Simulation summary

Crystal	Symmetry	System	Method	Result
HfSi2C3	P3m1	-	SevenNet-0 (machine-learned potential)	lowest Γ-point phonon frequency excluding acoustic modes (imaginary reported as negative) 31.38 cm⁻¹
TiNbN2	P4/mmm	cell parameters taken from HfNbN2	rVV10	computed electronic band gap 0.00 eV